| Compound | Symmetry | Theory | Volume [Å³/atom] |
|---|---|---|---|
| Ru2C | #58 | r²SCAN | 11.3 |